Simulation summary

Bi4 Cd3 Li2 Pb1 [P4/mmm]
functional: r2SCAN, from the optical spectrum
plasma frequency ωp of the free electrons: 7.25 eV

Nb1 P3 Zr2 [P6_3/mmc], wavelength: 633, thickness: 10
functional: PBEsol, from the optical spectrum
plasma frequency ωp of the free electrons: 4.13 eV

Cd2 Ge2 Sr1 [I4/mmm]
functional: r2SCAN, from the optical spectrum
plasma frequency ωp of the free electrons: 3.90 eV

Co2 Si2 Y1 [I4/mmm]
functional: r2SCAN, from the optical spectrum
plasma frequency ωp of the free electrons: 4.08 eV

BaYNi4P4 [P4/mmm]
functional: r2SCAN, from the optical spectrum
plasma frequency ωp of the free electrons: 4.02 eV

Ca1 Hg5 Zn2 [Immm]
functional: r2SCAN, from the optical spectrum
plasma frequency ωp of the free electrons: 5.80 eV

Ba1 Ge2 Pt2 [P4/nmm]
functional: r2SCAN, from the optical spectrum
plasma frequency ωp of the free electrons: 4.50 eV

Ba1 Ta1 Te3 [P6_3/mmc]
functional: r2SCAN+rVV10, from the optical spectrum
plasma frequency ωp of the free electrons: 2.11 eV

Cu1 Sn1 Zr1 [F-43m], wavelength: 633, thickness: 10
functional: PBE, from the optical spectrum
plasma frequency ωp of the free electrons: 4.19 eV

LuMo6S8 [R-3]
functional: r2SCAN, from the optical spectrum
plasma frequency ωp of the free electrons: 1.50 eV

TiReTc [P-3m1]
functional: r2SCAN, from the optical spectrum
plasma frequency ωp of the free electrons: 4.81 eV

Cd1 In1 Pt1 [F-43m]
functional: r2SCAN, from the optical spectrum
plasma frequency ωp of the free electrons: 7.74 eV

In2 Pd3 Ti1 [P-3m1]
functional: r2SCAN, from the optical spectrum
plasma frequency ωp of the free electrons: 2.71 eV

Ga1 Pd1 Y1 [Pnma]
functional: r2SCAN, from the optical spectrum
plasma frequency ωp of the free electrons: 3.79 eV

MgPd2Al [Fm-3m]
functional: r2SCAN, from the optical spectrum
plasma frequency ωp of the free electrons: 8.26 eV

In2 Pt1 Sr1 [Cmcm]
functional: r2SCAN, from the optical spectrum
plasma frequency ωp of the free electrons: 4.29 eV

Ag1 Mg3 Sr2 [R-3m], wavelength: 300, thickness: 10
functional: PBE, from the optical spectrum
plasma frequency ωp of the free electrons: 4.11 eV

Al4 C4 In5 Mg3 [P-3m1], wavelength: 633, thickness: 10
functional: r2SCAN+rVV10, from the optical spectrum
plasma frequency ωp of the free electrons: 4.53 eV

Ca1 Cd2 Ni1 [Cmcm]
functional: r2SCAN, from the optical spectrum
plasma frequency ωp of the free electrons: 4.72 eV

Pb1 Pd1 [P6_3/mmc], wavelength: 633, thickness: 10
functional: PBEsol, from the optical spectrum
plasma frequency ωp of the free electrons: 7.16 eV

Na1 Sc4 Se5 [R-3m]
functional: r2SCAN+rVV10, from the optical spectrum
plasma frequency ωp of the free electrons: 3.54 eV

Al2 Ga1 Ni2 Si1 [I-42d]
functional: r2SCAN, from the optical spectrum
plasma frequency ωp of the free electrons: 7.04 eV

Pd1 Te4 Y5 [I4/m]
functional: r2SCAN, from the optical spectrum
plasma frequency ωp of the free electrons: 1.88 eV

Ca2 Ir1 [I4/mcm]
functional: r2SCAN+rVV10, from the optical spectrum
plasma frequency ωp of the free electrons: 4.21 eV

anti-NiAs-type rhodium monoboride
functional: r2SCAN, from the optical spectrum
plasma frequency ωp of the free electrons: 4.82 eV

Au1 In1 Mg1 [P4_2/mmc]
functional: r2SCAN, from the optical spectrum
plasma frequency ωp of the free electrons: 7.09 eV

Ga1 In1 Sr1 [Pnma]
functional: r2SCAN, from the optical spectrum
plasma frequency ωp of the free electrons: 2.55 eV

CaScMg6B4 [P3m1], wavelength: 700, thickness: 10
functional: r2SCAN, from the optical spectrum
plasma frequency ωp of the free electrons: 4.33 eV

ScTiC2 [R-3m], wavelength: 633, thickness: 10
functional: PBEsol, from the optical spectrum
plasma frequency ωp of the free electrons: 6.01 eV

Al1 Ca1 Si1 [I4_1md]
functional: r2SCAN, from the optical spectrum
plasma frequency ωp of the free electrons: 3.98 eV

Ca1 Ga2 Pt2 [I4/mmm], wavelength: 633, thickness: 10
functional: PBE, from the optical spectrum
plasma frequency ωp of the free electrons: 5.89 eV

Mg1 Pd1 Sn1 [F-43m], wavelength: 633, thickness: 10
functional: PBEsol, from the optical spectrum
plasma frequency ωp of the free electrons: 7.45 eV